Computed values

Crystal, Case, Theory, Remark, Initial-state contribution to the O 1s binding energy shift from the average over O atoms in the defect-free film [eV], "O 1s BE shift (initial state only, same atom, defective minus pristine) [eV]"
amorphous InGaZnO4 (cooled at 3 K/ps), "O atom (bonded to 2 In and 1 Zn; 2.39 Å from the defect) at interstitial H (charge -1; as H on metal; nearest metals Zn at 1.5 Å, Ga at 2.5 Å, Ga at 2.7 Å, In at 2.9 Å and Ga at 3.0 Å)", DFT (r2SCAN), "not checked against measurements; a learned potential made the glass; usually not the lowest form at this charge; includes a lasting rearrangement of the glass; without the cell's charged background, about 0.2 eV higher per unit of positive charge; with the core hole its sign may differ", -0.48, -0.36